DFT results

According to r2SCAN, Bi_Si at a 60-degree perfect dislocation in Si (Fd-3m) (Burgers vector 1/2⟨110⟩, line along ⟨110⟩, glide plane (111), core structure: glide set, with a 5/7 ring and its core atoms paired along the line, one defect per 15.4 Å of line) has a nearest-neighbour distance of Bi in the bulk, charge state +1 of 2.62 angstrom and a Lowdin charge of Bi, bulk defect in charge state +1 of 0.31 e.